Computed values

Compound & System & Functional & Remark & ΔG° at 25 °C [kJ/mol] \\
\hline
aqueous conversion of [VOCl(OH)(H2O)3]⁺ (distorted octahedral, singlet) to [VOCl(OH)(H2O)2]⁺ (square pyramidal, singlet) & balanced by liquid water & PBE0-D3(BJ)/SMD//B3LYP-D4 with no outer waters & not checked against measurements & 15.0 \\
aqueous conversion of [Ti(C6H5O3)(OH)3(H2O)] (distorted octahedral, singlet, ligand bound by 1 carbonyl O and 1 phenolic O) to [Ti(C6H5O3)(OH)3] (trigonal bipyramidal, singlet, ligand bound by 1 carbonyl O and 1 phenolic O) & balanced by liquid water; ligand, in any protonation state: maltolate & ωB97M-V/SMD//B3LYP-D4 with no outer waters & not checked against measurements & -0.6 \\
aqueous conversion of [Ce(C3H3O4)(H2O)7]²⁺ (capped square antiprismatic, doublet, ligand bound by 2 carboxyl O, protonated at carboxyl O) to [Ce(C3H3O4)(H2O)7]²⁺ (square antiprismatic, doublet, ligand bound by 1 carboxyl O, protonated at carboxyl O) & ligand, in any protonation state: malonate & LC-ωPBE-D3(BJ)/SMD//B3LYP-D4 with no outer waters & not checked against measurements & 2.7 \\
the aqueous conversion of [Ti(C2O4)(OH)(H2O)3]⁺ (distorted octahedral, singlet, ligand bound by 2 carboxyl O) to [TiO(C2HO4)(H2O)4]⁺ (octahedral, singlet, ligand bound by 1 carboxyl O, protonated at carboxyl O) & balanced by liquid water; ligand, in any protonation state: oxalate & PBE0-D3(BJ)/SMD//B3LYP-D4 with no outer waters & not checked against measurements & 13.8 \\
aqueous conversion of [Bi(C2H8NO)(OH)(H2O)5]³⁺ (distorted pentagonal bipyramidal, singlet, ligand bound by 1 alcohol OH, protonated at amine N and coordinated alcohol O) to [Bi(C2H7NO)(H2O)6]³⁺ (dodecahedral, singlet, ligand bound by 1 alcohol OH and 1 amine N, protonated at coordinated alcohol O) & balanced by liquid water; ligand, in any protonation state: ethanolamine & PBE0-D3(BJ)/SMD//B3LYP-D4 with no outer waters & not checked against measurements & -1.3 \\
the aqueous conversion of [TiBr(OH)3(H2O)2] (distorted octahedral, singlet) to [TiBr(OH)3] (tetrahedral, singlet) & balanced by liquid water & LC-ωPBE-D3(BJ)/SMD//B3LYP-D4 with no outer waters & not checked against measurements & 0.2 \\
aqueous conversion of [Sc(H2O)7]³⁺ (capped octahedral, singlet) to [Sc(H2O)6]³⁺ (octahedral, singlet) & balanced by liquid water & r2SCAN-D4/SMD//B3LYP-D4 with no outer waters & not checked against measurements & 3.5 \\
aqueous conversion of [Ge(H2SiO4)(OH)4]²⁻ (trigonal bipyramidal, singlet, ligand bound by 1 O, protonated at O ×2) to [GeO(H2SiO4)(OH)2]²⁻ (tetrahedral, singlet, ligand bound by 1 O, protonated at O ×2) & balanced by liquid water; ligand, in any protonation state: silicate & PBE0-D3(BJ)/SMD//B3LYP-D4 with no outer waters & not checked against measurements & 5.0 \\
aqueous conversion of [Sc(C2H5O7P2)(OH)(H2O)3]⁻ (distorted octahedral, singlet, ligand bound by 2 phosphoryl O, protonated at alcohol O and phosphoryl O) to [Sc(C2H5O7P2)(OH)(H2O)2]⁻ (octahedral, singlet, ligand bound by 3 phosphoryl O, protonated at alcohol O and phosphoryl O) & balanced by liquid water; ligand, in any protonation state: 1-hydroxyethane-1,1-diphosphonate & r2SCAN-D4/SMD//B3LYP-D4 with no outer waters & not checked against measurements & 14.3 \\
the aqueous conversion of [TaF(OH)4(H2O)] (octahedral, singlet) to [TaF(OH)4] (trigonal bipyramidal, singlet) & balanced by liquid water & r2SCAN-D4/SMD//B3LYP-D4 with no outer waters & not checked against measurements & 18.4 \\
aqueous conversion of [MoOCl2(OH)2(H2O)]⁻ (distorted octahedral, doublet) to [MoOCl2(OH)2]⁻ (trigonal bipyramidal, doublet) & balanced by liquid water & PBE0-D3(BJ)/SMD//B3LYP-D4 with no outer waters & not checked against measurements & -10.6 \\
aqueous conversion of [Ti(H2O)6]³⁺ (octahedral, doublet) to [Ti(H2O)7]³⁺ (capped trigonal prismatic, doublet) & balanced by liquid water & PBE0-D3(BJ)/SMD//B3LYP-D4 with no outer waters & not checked against measurements & 24.2 \\
the aqueous conversion of [Ti(C4H5O4)(OH)3(H2O)] (distorted octahedral, singlet, ligand bound by 2 carboxyl O, protonated at carboxyl O) to [Ti(C4H5O4)(OH)3(H2O)2] (octahedral, singlet, ligand bound by 1 carboxyl O, protonated at carboxyl O) & balanced by liquid water; ligand, in any protonation state: succinate & r2SCAN-D4/SMD//B3LYP-D4 with no outer waters & not checked against measurements & -0.1 \\
aqueous conversion of [Ti(C6H5O7)(OH)3]²⁻ (distorted octahedral, singlet, ligand bound by 1 alcohol O and 2 carboxyl O, protonated at carboxyl O) to [Ti(C6H4O7)(OH)2(H2O)]²⁻ (octahedral, singlet, ligand bound by 1 alcohol O and 2 carboxyl O) & balanced by liquid water; ligand, in any protonation state: citrate & ωB97M-V/SMD//B3LYP-D4 with no outer waters & not checked against measurements & 19.3 \\
aqueous conversion of [ZrCl2(OH)3(H2O)]⁻ (octahedral, singlet) to [ZrCl2(OH)3(H2O)2]⁻ (pentagonal bipyramidal, singlet) & balanced by liquid water & LC-ωPBE-D3(BJ)/SMD//B3LYP-D4 with no outer waters & not checked against measurements & 38.7 \\
aqueous conversion of [Fe(C3H7NO2)(OH)(H2O)4]²⁺ (octahedral, sextet, ligand bound by 1 carboxyl O, protonated at amine N) to [Fe(C3H6NO2)(H2O)4]²⁺ (octahedral, sextet, ligand bound by 1 amine N and 1 carboxyl O) & balanced by liquid water; ligand, in any protonation state: L-alaninate & r2SCAN-D4/SMD//B3LYP-D4 with no outer waters & not checked against measurements & 18.3 \\